DFT results

When Hf4Fe7Si6 [Im-3m] is calculated with DFT-r2SCAN, the shear modulus μ is 101 GPa, the Young's modulus (Y) is 254 GPa, the Poisson's ratio (μ) is 0.25, the volumetric mass density is 9.18 g/cm^3, the B is 169 GPa and the elastic anisotropy (universal index) is 0.13.
We ran DFT-r2SCAN on Hf4C2As [Cmcm] and found that its volume-normalized absorption cross section of a small nanosphere in water (400–700 nm) is 15 μm²/μm³ and its volume-normalized absorption cross section of a small nanosphere in water (700–1350 nm) is 5.5 μm²/μm³.
When rhombohedral Y-Ir-Ga compound Y4Ir2Ga [R-3m] is calculated with DFT-r2SCAN, the mean atomic volume is 23.2 A^3/atom.
When tetragonal silver nickel telluride (AgNiTe) [P4/nmm] is calculated with DFT-r2SCAN, the plasma frequency ωp is 4.18 eV, the rms Fermi velocity ⟨v_F²⟩^(1/2) is 4.94 ×10⁵ m/s, the product of resistivity and mean free path is 14.1 ×10⁻¹⁶ Ω m², the smallest principal plasma frequency is 3.61 eV, the highest plasma frequency ωp in any direction is 4.44 eV and the resistivity × MFP along the best axis is 12.6 ×10⁻¹⁶ Ω m².
We ran DFT-r2SCAN on NaLiTlBr3 [P21/m] and found that its r²SCAN energy gap without spin-orbit interaction is 4.08 eV.
When monoclinic C12H7FeNO3S3 [P21] is calculated with r2SCAN+rVV10 shifted to the HSE06 gap, the photon energy at which the direct absorption coefficient reaches 10 μm⁻¹ is 1.75 eV and the ideal solar conversion efficiency of a 0.5 micron thick PV cell without phonon-assisted absorption is 21.4 %.
We ran r2SCAN+U+rVV10 on tetragonal zinc iron iodide (ZnFeI4) [I-4] and found that its electron effective mass in the ab plane is 24 m_0 and its electron effective mass me* along the c direction is 23 m_0.
When Ba2CaAl2Ge2 [Immm] is calculated with DFT-r2SCAN, the minimum Al–Al interatomic distance is 2.49 Å, the shortest Al–Ge distance is 2.54 Å, the shortest Ba–Ge distance is 3.40 Å and the shortest Ca–Al distance is 3.47 Å.
When orthorhombic zirconium gallium carbide (Zr3GaC) [Cmcm] is calculated with DFT-r2SCAN, the single-crystal elastic constant C11 is 269 GPa, the single-crystal elastic constant C12 is 95.4 GPa, the single-crystal elastic constant C13 is 76.2 GPa, the single-crystal elastic constant C22 is 204 GPa, the single-crystal elastic constant C23 is 83.8 GPa and the single-crystal elastic constant C33 is 286 GPa.
We ran DFT-r2SCAN on tetragonal tantalum niobium antimonide (TaNb4Sb4) [I4/m] and found that its D(EF) is 0.43 per eV per atom.
When tetragonal strontium calcium fluoride (SrCaF4) [P4/mmm] is calculated with DFT-r2SCAN, the single-crystal elastic constant C11 is 130 GPa, the single-crystal elastic constant C12 is 61.6 GPa, the single-crystal elastic constant C13 is 48.9 GPa, the single-crystal elastic constant C33 is 151 GPa, the single-crystal elastic constant C44 is 31.8 GPa and the single-crystal elastic constant C66 is 49.0 GPa.
We ran DFT-r2SCAN on hexagonal radium gallium oxide (RaGa2O4) [P6322] and found that its ΔE(VB1–VB2) is 0.00 eV.
When orthorhombic HgH4TeO6 [Pna21] is calculated with r2SCAN+rVV10, the calculated smallest direct gap is 2.82 eV and the calculated E_gap with SO coupling is 2.81 eV.
We ran r2SCAN+U on tetragonal calcium titanium oxide (CaTi2O4) [I41/a] and found that its Vzz at the Ca nucleus is -0.54 ×10²¹ V/m², its η of the EFG at Ca is 0.04, its Ca quadrupolar coupling constant CQ (absolute value) is 0.532 MHz, its max. NQR freq. (Ca) is 0.114 MHz, its Vzz at the Ti nucleus is 3.04 ×10²¹ V/m² and its η of the EFG at Ti is 0.43.
We ran r2SCAN+rVV10 on triclinic C8H21NO3Se [P-1] and found that its formation enthalpy is -0.29 eV/atom.
When Y4MgMn3O12 [P-1] is calculated with r2SCAN+U, the single-crystal elastic constant C45 is -2.3 GPa, the single-crystal elastic constant C46 is 0.9 GPa and the single-crystal elastic constant C56 is -0.4 GPa.
When the 99Ru Mössbauer spectrum of tetragonal lanthanum magnesium ruthenium germanide (LaMgRu2Ge2) [P4mm] is calculated with DFT-r2SCAN, the δ(Ru) relative to metallic Ru is -0.47 mm/s, the eQV_zz(Ru) is 0.38 mm/s, the Vzz at the Ru nucleus is 4.85 ×10²¹ V/m² and the η of the EFG at Ru is 0.29.
We ran DFT-r2SCAN on orthorhombic dysprosium rhenium carbide (Dy2ReC2) [Pnma] and found that its D(EF) is 0.37 per eV per atom.
We ran DFT-r2SCAN on La2MgSnO6 [P21/c] and found that its Vzz at the La nucleus is -12.6 ×10²¹ V/m², its η of the EFG at La is 0.18, its La quadrupolar coupling constant CQ (absolute value) is 62.6 MHz, its max. NQR freq. (La) is 13.4 MHz, its Vzz at the Mg nucleus is -0.117 ×10²¹ V/m² and its η of the EFG at Mg is 0.91.
We ran DFT-r2SCAN on tetragonal dizirconium silicide [I4/mcm] and found that its avg. Bader charge (Zr) is 0.83 e and its avg. Bader charge (Si) is -1.66 e.
We ran DFT-r2SCAN on orthorhombic strontium calcium tin nitride (Sr3Ca4Sn3N2) [Cmmm] and found that its ρλ figure of merit along the worst transport axis is 687 ×10⁻¹⁶ Ω m².
We ran DFT-r2SCAN on La2Ni4CuGa3 [P-4m2] and found that its Cu quadrupolar coupling constant CQ (absolute value) is 7.75 MHz and its max. NQR freq. (Cu) is 3.87 MHz.
We ran DFT-r2SCAN on orthorhombic lanthanum zinc silicide (La3Zn3Si2) [Cmcm] and found that its minimum Zn–Zn interatomic distance is 2.41 Å, its shortest Zn–Si distance is 2.46 Å, its shortest La–Zn distance is 3.13 Å and its shortest La–Si distance is 3.17 Å.
When monoclinic Fr2CrH4F10 [P21/c] is calculated with r2SCAN+U, the shortest H–F distance is 0.96 Å, the shortest Cr–F distance is 1.80 Å and the shortest Fr–F distance is 3.16 Å.